Computed values

aluminum nitride, zirconium–carbon defect pair (Zr_{Al}–C_{N}), charge -1, spin 1/2, about Cs symmetry, nucleus: Zr with 4 N at 2.09 to 2.78 Å and 1 C at 2.14 Å, part of the defect and with the most spin; r²SCAN on HSE06 geometries (remark: not checked against measurements); e²qQ/h (⁹¹Zr): -22.4 MHz
HZO [Pc], silicon–aluminum defect pair (Si_{Hf}–Al_{Hf}), polar orthorhombic phase, Hf and Zr in alternate (001) planes, charge 0, spin 1/2, about C1 symmetry, nucleus: Zr with 7 O at 2.02 to 2.37 Å, 2.15 Å from the atom with the most spin; HSE06 (remark: a lower, rearranged state exists); e²qQ/h (⁹¹Zr): 34.7 MHz; EFG asymmetry parameter η: 0.85; atomic spin population (Voronoi partitioning): -0.009 electrons; l = 0 projected spin population in the atom's PAW sphere: -0.002 electrons; Nd↑ − Nd↓ in the atom's PAW sphere: -0.007 electrons
monoclinic zirconia [P2_1/c], carbon–aluminum defect pair (C_{O}–Al_{Zr}), charge 0, spin 1/2, on the O site with 3 Zr at a mean 2.09 Å, about C1 symmetry, nucleus: Zr with 7 O at 2.06 to 2.29 Å and 1 C at 2.78 Å, 2.78 Å from the atom with the most spin; PBEsol on HSE06 geometries (remark: this charge is never the stable one); e²qQ/h (⁹¹Zr): -27.2 MHz; atomic spin population (Voronoi partitioning): 0.057 electrons
zircon-type ZrSiO4, phosphorus–nitrogen defect pair (P_{Si}–N_{O}), charge -1, spin 1/2, about C1 symmetry, nucleus: Zr with 8 O at 2.20 to 2.32 Å, with the most spin; DD-PBE0 on HSE06 geometries (remark: not checked against measurements; this charge is never the stable one); e²qQ/h (⁹¹Zr): -55.9 MHz
polar orthorhombic hafnium oxide [Pca2_1], oxygen–zirconium defect pair (O_{i}–Zr_{Hf}), charge -1, spin 1/2, about C1 symmetry, nucleus: Zr with 8 O at 2.05 to 2.32 Å, part of the defect, 4.3 Å from the atom with the most spin; PBEsol on HSE06 geometries (remark: this charge is never the stable one; the electron may be partly the host's own); e²qQ/h (⁹¹Zr): -19.9 MHz; atomic spin population (Voronoi partitioning): 0.026 electrons